{"formula": "SrMgPt2Si2", "sg": "P-3m1, trigonal", "xc": "DFT (PBEsol)", "DOS within ~0.2 eV of EF [states/eV per atom]": 0.383}
{"formula": "Ag6ZnGa", "sg": "P-6m2, hexagonal", "xc": "HSE06 hybrid DFT", "DOS within ~0.2 eV of EF [states/eV per atom]": 0.206}
{"formula": "AuSbSe", "sg": "C2/m, monoclinic", "xc": "SCAN", "DOS within ~0.2 eV of EF [states/eV per atom]": 0.207}
{"formula": "Mn2SbBi", "sg": "R-3m", "case": "on the lattice of Sc2SbBi", "xc": "PBEsol+SOC", "DOS within ~0.2 eV of EF [states/eV per atom]": 0.437, "highest spin moment of any atom [Bohr magnetons]": 4.005, "highest atom-resolved orbital moment mL in absolute value [Bohr magnetons]": 0.064}